Mg2Al2C2S in R-3m, wavelength: 300, thickness: 2000, diameter: 50, bias: 3, gap: HSE06, bands: semilocal
functional: a photodiode's simulation (drift-diffusion, with HSE06's gap and AMSET on r²SCAN's bands)
PD bandwidth: 9.39 GHz
QE at 300 nm: 100 %
bandwidth × quantum efficiency: 9.38 GHz
saturation photocurrent density: 872.1 A/cm²

Zn4Se3S in P-43m, wavelength: 405, thickness: 500, diameter: 20, bias: 1.2, gap: HSE06, bands: semilocal
functional: a photodiode's simulation (drift-diffusion, with HSE06's gap and AMSET on r²SCAN's bands)
PD bandwidth: 34.79 GHz
QE at 405 nm: 92 %
bandwidth × quantum efficiency: 31.99 GHz
saturation photocurrent density: 8043.5 A/cm²

LaGaGeO5 in P-1
functional: a photodiode's simulation (drift-diffusion, with HSE06's gap and AMSET on r²SCAN's bands)
PD bandwidth: 7.94 GHz
bandwidth × quantum efficiency: 7.94 GHz
saturation photocurrent density: 1734.9 A/cm²
QE at 193 nm: 100 %

Tl2Si2O7 in C2/m, no. 12, wavelength: 248, thickness: 2000, diameter: 80, bias: 5, gap: HSE06, bands: semilocal
functional: a photodiode's simulation (drift-diffusion, with HSE06's gap and AMSET on r²SCAN's bands)
PD bandwidth: 4.06 GHz
QE at 248 nm: 100 %
bandwidth × quantum efficiency: 4.06 GHz
saturation photocurrent density: 265.5 A/cm²

Y4In2O9 in Cmc2_1, no. 36, wavelength: 213, thickness: 1200, diameter: 40, bias: 3, gap: HSE06, bands: semilocal
functional: a photodiode's simulation (drift-diffusion, with HSE06's gap and AMSET on r²SCAN's bands)
PD bandwidth: 10.72 GHz
QE at 213 nm: 100 %
bandwidth × quantum efficiency: 10.72 GHz
saturation photocurrent density: 1426.5 A/cm²

Bi2SnS4 in R-3m, no. 166
functional: a photodiode's simulation (drift-diffusion, with HSE06's gap and carriers and r²SCAN's spectrum)
PD bandwidth: 4.97 GHz
bandwidth × quantum efficiency: 4.97 GHz
saturation photocurrent density: 2051.8 A/cm²
QE at 850 nm: 100 %

PdSi3P4 in I-42m, no. 121, wavelength: 630, thickness: 600, diameter: 10, bias: 0.5, gap: HSE06, bands: semilocal
functional: a photodiode's simulation (drift-diffusion, with HSE06's gap and AMSET on r²SCAN's bands)
PD bandwidth: 20.83 GHz
QE at 630 nm: 100 %
bandwidth × quantum efficiency: 20.83 GHz
saturation photocurrent density: 2057.8 A/cm²

CaWO4 in I4_1/a, no. 88
functional: a photodiode's simulation (drift-diffusion, with HSE06's gap and AMSET on r²SCAN's bands)
PD bandwidth: 0.30 GHz
bandwidth × quantum efficiency: 0.30 GHz
saturation photocurrent density: 24.9 A/cm²
QE at 193 nm: 100 %

Lu4Ga2O9 in P2_1/c, no. 14, wavelength: 213, thickness: 1200, diameter: 40, bias: 3, gap: HSE06, bands: semilocal
functional: a photodiode's simulation (drift-diffusion, with HSE06's gap and AMSET on r²SCAN's bands)
PD bandwidth: 8.32 GHz
QE at 213 nm: 100 %
bandwidth × quantum efficiency: 8.32 GHz
saturation photocurrent density: 1608.4 A/cm²

RbMgAsO4 in P2_1/m, no. 11
functional: a photodiode's simulation (drift-diffusion, with HSE06's gap and AMSET on r²SCAN's bands)
PD bandwidth: 0.34 GHz
bandwidth × quantum efficiency: 0.01 GHz
saturation photocurrent density: 71.1 A/cm²
QE at 213 nm: 4 %

cubic Y2O3, wavelength: 193, thickness: 2000, diameter: 50, bias: 3, gap: HSE06, bands: semilocal
functional: a photodiode's simulation (drift-diffusion, with HSE06's gap and AMSET on r²SCAN's bands)
PD bandwidth: 6.37 GHz
QE at 193 nm: 100 %
bandwidth × quantum efficiency: 6.37 GHz
saturation photocurrent density: 640.3 A/cm²

InCl2F in Immm, wavelength: 193, thickness: 2000, diameter: 80, bias: 5, gap: HSE06, bands: semilocal
functional: a photodiode's simulation (drift-diffusion, with HSE06's gap and AMSET on r²SCAN's bands)
PD bandwidth: 2.12 GHz
QE at 193 nm: 100 %
bandwidth × quantum efficiency: 2.12 GHz
saturation photocurrent density: 119.5 A/cm²

Y2O2S in P63/mmc, wavelength: 266, thickness: 1000, diameter: 30, bias: 2, gap: HSE06, bands: semilocal
functional: a photodiode's simulation (drift-diffusion, with HSE06's gap and AMSET on r²SCAN's bands)
PD bandwidth: 8.64 GHz
QE at 266 nm: 92 %
bandwidth × quantum efficiency: 7.97 GHz
saturation photocurrent density: 2419.5 A/cm²

stibnite Sb2S3
functional: a photodiode's simulation (drift-diffusion, with HSE06's gap and AMSET on r²SCAN's bands)
PD bandwidth: 1.38 GHz
bandwidth × quantum efficiency: 1.38 GHz
saturation photocurrent density: 468.6 A/cm²
QE at 355 nm: 100 %

RbNbS2 in P63/mmc, wavelength: 850, thickness: 1500, diameter: 20, bias: 2, gap: HSE06, bands: hse06
functional: a photodiode's simulation (drift-diffusion, with HSE06's gap and carriers and r²SCAN+rVV10's spectrum)
remark: for evenly absorbed light, since the calculation absorbs none
PD bandwidth: 5.16 GHz
saturation photocurrent density: 862.1 A/cm²

Sb8Se3S9 in P-1
functional: a photodiode's simulation (drift-diffusion, with HSE06's gap and AMSET on r²SCAN's bands)
PD bandwidth: 7.02 GHz
bandwidth × quantum efficiency: 7.02 GHz
saturation photocurrent density: 4621.2 A/cm²
QE at 430 nm: 100 %

SnGeSeS in P2_1/m, no. 11, wavelength: 670, thickness: 2500, diameter: 30, bias: 5, gap: HSE06, bands: semilocal
functional: a photodiode's simulation (drift-diffusion, with HSE06's gap and AMSET on r²SCAN's bands)
PD bandwidth: 4.79 GHz
QE at 670 nm: 100 %
bandwidth × quantum efficiency: 4.79 GHz
saturation photocurrent density: 567.7 A/cm²

SiS2 in P4_2/nmc, no. 137, wavelength: 248, thickness: 2000, diameter: 50, bias: 3, gap: HSE06, bands: semilocal, shift: 0.6
functional: a photodiode's simulation (drift-diffusion from r²SCAN and HSE06, with an input set by hand)
remark: with an input set by hand
PD bandwidth: 4.40 GHz
QE at 248 nm: 80 %
bandwidth × quantum efficiency: 3.52 GHz
saturation photocurrent density: 575.7 A/cm²

CuBS2 in Pca21, wavelength: 343, thickness: 2000, diameter: 80, bias: 5, gap: HSE06, bands: semilocal
functional: a photodiode's simulation (drift-diffusion, with HSE06's gap and AMSET on r²SCAN's bands)
PD bandwidth: 10.68 GHz
QE at 343 nm: 89 %
bandwidth × quantum efficiency: 9.52 GHz
saturation photocurrent density: 1199.5 A/cm²

Ba4P6N12S in I-43m, wavelength: 248, thickness: 2000, diameter: 50, bias: 3, gap: HSE06, bands: semilocal
functional: a photodiode's simulation (drift-diffusion, with HSE06's gap and AMSET on r²SCAN's bands)
PD bandwidth: 0.82 GHz
QE at 248 nm: 3 %
bandwidth × quantum efficiency: 0.03 GHz
saturation photocurrent density: 149.3 A/cm²

Ba7SrBi4Al4O24 in P-43m, no. 215, wavelength: 580, thickness: 500, diameter: 5, bias: 0, gap: HSE06, bands: semilocal
functional: a photodiode's simulation (drift-diffusion, with HSE06's gap and AMSET on r²SCAN's bands)
PD bandwidth: 24.08 GHz
QE at 580 nm: 97 %
bandwidth × quantum efficiency: 23.28 GHz
saturation photocurrent density: 2059.4 A/cm²

BaAs2O6 in P-31m, wavelength: 193, thickness: 2000, diameter: 80, bias: 5, gap: HSE06, bands: semilocal
functional: a photodiode's simulation (drift-diffusion, with HSE06's gap and AMSET on r²SCAN's bands)
PD bandwidth: 2.88 GHz
QE at 193 nm: 100 %
bandwidth × quantum efficiency: 2.88 GHz
saturation photocurrent density: 284.0 A/cm²

TlMg2SbO6 in P-1, no. 2
functional: a photodiode's simulation (drift-diffusion, with HSE06's gap and AMSET on r²SCAN's bands)
PD bandwidth: 14.67 GHz
bandwidth × quantum efficiency: 14.67 GHz
saturation photocurrent density: 1469.3 A/cm²
QE at 266 nm: 100 %

MoO3 in P21, wavelength: 355, thickness: 2000, diameter: 50, bias: 3, gap: HSE06, bands: semilocal, shift: 0.29
functional: a photodiode's simulation (drift-diffusion from r²SCAN and HSE06, with an input set by hand)
remark: with an input set by hand
PD bandwidth: 1.01 GHz
QE at 355 nm: 84 %
bandwidth × quantum efficiency: 0.85 GHz
saturation photocurrent density: 1294.6 A/cm²